Simulation summary

[r²SCAN+rVV10] Ag5AsCl2Se4 (space group Amm2): effective mass of holes in the c direction = 0.74 m0, mh* along b = 1.0 m0, effective mass of holes in the a direction = 2.4 m0
[r2SCAN] Cs5O6Pu (space group C2/m): hole effective mass along [101] = 1.8 m0, mh* along b = 2.3 m0, effective mass of holes at an angle of 2° to [10−1] = 4.5 m0
[r2SCAN] F6PbPdRb (space group Imma): mh* along b = 0.83 m0, effective mass of holes in the c direction = 6.2 m0, effective mass of holes in the a direction = 11 m0
[r²SCAN+rVV10] ILaN2Th (space group P21/m): mh* along b = 0.66 m0, effective mass of holes in the c direction = 2.6 m0
[r2SCAN] NaLa2PaN4 (space group Fmm2): effective mass of holes in the c direction = 0.88 m0, effective mass of holes in the a direction = 0.95 m0, mh* along b = 8.7 m0
[r²SCAN+rVV10] AsLaO3 (space group R-3m): mh (∥ ab) = 5.9 m0, effective mass of holes in the c direction = 4.6 m0
[r²SCAN+U+rVV10] Br8KMnSr2 (space group P2/m): effective mass of holes at an angle of 16° to [101] = 3.2 m0, effective mass of holes at an angle of 10° to [10−1] = 22 m0
[r²SCAN+rVV10] InRbS2 (space group C2/c): mh* along b = 1.6 m0, effective mass of holes in the a direction = 1.6 m0, effective mass of holes along c* = 17 m0
[r2SCAN] Sr2Zn(BO3)2 (space group C2/m): mh* along b = 0.61 m0, effective mass of holes at 15° to the a-axis = 3.7 m0, hole effective mass at 15° from the normal to the ab plane = 13 m0
[r2SCAN] Rb2NaNpO4 (space group P2/m): mh* along b = 6.4 m0
[r2SCAN] Na4O12Si3Sn2 (space group R-3c): mh (∥ ab) = 1.6 m0, effective mass of holes in the c direction = 6.7 m0
[r²SCAN+rVV10] AgKSe2Zn (space group Cmme): effective mass of holes in the a direction = 0.28 m0, mh* along b = 1.2 m0, effective mass of holes in the c direction = 1.2 m0
[r²SCAN+U+rVV10] Cl8Fe2HgRb (space group C2/m): mh* along b = 4.4 m0, effective mass of holes at an angle of 10° to [10−1] = 7.1 m0, effective mass of holes at an angle of 17° to [101] = 9.3 m0
[r2SCAN] CdIrO6Sr2 (space group P21/c): hole effective mass at 6° from the normal to the ab plane = 2.2 m0, mh* along b = 3.5 m0, effective mass of holes at 6° to the a-axis = 4.3 m0
[r²SCAN+rVV10] BaC2F2O6Pb2 (space group R-3m): mh (∥ ab) = 0.93 m0
[r²SCAN+U+rVV10] Co5FeO12 (space group C2/m): effective mass of holes at 2° to the a-axis = 2.3 m0, mh* along b = 3.1 m0, hole effective mass at 2° from the normal to the ab plane = 4.5 m0
[r²SCAN+rVV10] AlFrPo2 (space group C2/c): effective mass of holes at 3° to the a-axis = 0.55 m0, hole effective mass at 3° from the normal to the ab plane = 0.84 m0, mh* along b = 1.8 m0
[r2SCAN] Er2Na3PmS6 (space group C2/m): mh* along b = 0.88 m0, effective mass of holes in the a direction = 0.89 m0, effective mass of holes along c* = 2.1 m0
[r2SCAN] LuTiO3Cl (space group C2/m): effective mass of holes at an angle of 4° to [10−1] = 1.4 m0, mh* along b = 3.5 m0, effective mass of holes at an angle of 2° to [101] = 3.7 m0
[r²SCAN+U] Br2F5K3Mn2 (space group I4/mmm): mh (∥ ab) = 9.9 m0, effective mass of holes in the c direction = 6.0 m0
[r²SCAN+rVV10] C20H18N2O6 (space group P-1): mh* (11° from a*) = 0.97 m0, effective mass of holes at an angle of 13° to [01−1] = 2.3 m0, effective mass of holes at an angle of 15° to [011] = 7.7 m0
[r²SCAN+rVV10] ClNdTe (space group P4/nmm): mh (∥ ab) = 0.30 m0, effective mass of holes in the c direction = 2.4 m0
[r²SCAN+rVV10] CsSe4TlY2 (space group P-6m2): mh (∥ ab) = 1.3 m0, effective mass of holes in the c direction = 0.37 m0
[r2SCAN] β-B4CaO7: effective mass of holes in the c direction = 2.2 m0, mh* along b = 7.4 m0, effective mass of holes in the a direction = 8.0 m0